First-principles data

[PBEsol, at 300 K with vibrations] MgS2 (space group #205): finite-temperature volume V at 300 K (DFT-PBEsol, vibrations included) = 18.86 Å³/atom
[HSE06 hybrid DFT] CaZnH4 (space group #121): calculated band gap = 4.14 eV